Computed values

Within DFT-HSE06, Hg3PbS2Se2 in Cmm2, no. 35 (remark: doubtful: it relaxed to a cell whose proportions differ from the given one's by over 8%) is found to have a volume of 30 Å³/atom.